hexagonal CaRh$_6$BeSi$_3$ (space group P$\bar{6}$m2, No. 187) was studied in anisotropic Eliashberg theory in PBEsol, where its superconducting critical temperature T$_c$ (anisotropic Migdal–Eliashberg) equals 0.0 K.
full-Heusler ScPt$_2$Sn was studied in r²SCAN, for the best-conducting or the mean polarisation (remark: above a zero of ε1 at 2.37 eV that is too damped to count), where its energy ħω_pl of the lowest plasma resonance (highest-conductivity or mean polarisation) equals 13.33 eV.